Sc6InB2Sb [P4/mmm] / DFT-PBEsol / density of electronic states g(E) within roughly 0.2 eV on either side of the Fermi level 0.303 states/eV per atom
BC2O [Pmm2], on the lattice of BC2N / DFT-PBEsol / density of electronic states g(E) within roughly 0.2 eV on either side of the Fermi level 0.198 states/eV per atom / average Fermi velocity 6.032 10⁵ m/s
HgAsSe2 [R-3m, No. 166] / DFT-r2SCAN / density of electronic states g(E) within roughly 0.2 eV on either side of the Fermi level 0.443 states/eV per atom / average Fermi velocity 7.574 10⁵ m/s
hcp Mg / LDA (VWN) / density of electronic states g(E) within roughly 0.2 eV on either side of the Fermi level 0.442 states/eV per atom